According to DFT-r2SCAN, potassium diffusion by exchange with a vacancy in Ti5Si3 (space group P63/mcm) (Ti-substitutional, in a pair with V_Ti, rich limits at Δμi = 0 or zero vacancy formation energy, whichever is reached first, without other compounds) (remark: this method missed its lab check; diffusion in real samples may be far faster) has an activation energy of diffusion with equilibrium vacancies (Ti-rich) of 5.31 eV and an activation energy of diffusion with equilibrium vacancies (Si-rich) of 4.00 eV.
According to DFT-r2SCAN, La migration by the vacancy mechanism in MoN (space group Pnma) (on Mo's site, paired with a vacancy of Mo, axes b < c < a, rich limits set by the pure elements or spontaneous vacancies, ignoring other compounds) (remark: this method missed its lab check; the perfect host can distort, which makes this less sure; a structure wasn't relaxed in its final electronic state; diffusion in real samples may be far faster) has an activation energy of diffusion with equilibrium vacancies (Mo-rich) of 2.61 eV and an activation energy of diffusion with equilibrium vacancies (N-rich) of 1.58 eV.
At the PBEsol on r²SCAN geometries level, scandium diffusion by exchange with a vacancy in RuSi (space group Pm-3m) (Si-substitutional, in a pair with V_Si, rich limits at Δμi = 0 or zero vacancy formation energy, whichever is reached first, without other compounds) (remark: the same calculation in r2SCAN missed its lab check; diffusion in real samples may be far faster) shows an activation energy of diffusion with equilibrium vacancies (Ru-rich) of 3.36 eV and an activation energy of diffusion with equilibrium vacancies (Si-rich) of 4.28 eV.
At the RPBE on r²SCAN geometries level, nickel diffusion by exchange with a vacancy in RhSi (space group Pnma) (substitutional on the Rh site, paired with a Rh vacancy, b < a < c setting, chemical potentials limited by the elemental phases or spontaneous vacancy formation, competing compounds neglected) (remark: the same calculation in r2SCAN missed its lab check; diffusion in real samples may be far faster) shows an activation energy of diffusion with equilibrium vacancies (Rh-rich) of 5.09 eV and an activation energy of diffusion with equilibrium vacancies (Si-rich) of 3.51 eV.
At the PBEsol on r²SCAN geometries level, Cd migration by the vacancy mechanism in TaN (space group P-6m2) (on Ta's site, paired with a vacancy of Ta, rich limits set by the pure elements or spontaneous vacancies, ignoring other compounds) (remark: the same calculation in r2SCAN missed its lab check; diffusion in real samples may be far faster) shows an activation energy of diffusion with equilibrium vacancies (Ta-rich) of 6.55 eV and an activation energy of diffusion with equilibrium vacancies (N-rich) of 3.88 eV.
According to PBEsol on r²SCAN geometries, silicon diffusion by exchange with a vacancy in RuAl (space group Pm-3m) (Si_Ru + V_Ru start, lowest-energy pair with Si on the Al site, rich limits from the elemental phases or spontaneous vacancy formation, competing phases ignored) (remark: the same calculation in r2SCAN missed its lab check; diffusion in real samples may be far faster) has an activation energy of diffusion with equilibrium vacancies (Ru-rich) of 2.71 eV and an activation energy of diffusion with equilibrium vacancies (Al-rich) of 1.46 eV.
According to DFT-r2SCAN, Sc migration by the vacancy mechanism in Ru (space group P63/mmc) (on Ru's site, paired with a vacancy of Ru) (remark: this method missed its lab check on differences between solutes) has an activation energy of diffusion with equilibrium vacancies of 4.70 eV and an activation energy of diffusion at a fixed vacancy concentration of 1.88 eV.
According to PBEsol on r²SCAN geometries, ruthenium diffusion by exchange with a vacancy in Mo3Si (space group Pm-3n) (Mo-substitutional, in a pair with V_Mo, rich limits at Δμi = 0 or zero vacancy formation energy, whichever is reached first, without other compounds) (remark: the same calculation in r2SCAN missed its lab check; an upper bound; diffusion in real samples may be far faster) has an activation energy of diffusion with equilibrium vacancies (Mo-rich) of 4.89 eV and an activation energy of diffusion with equilibrium vacancies (Si-rich) of 4.39 eV.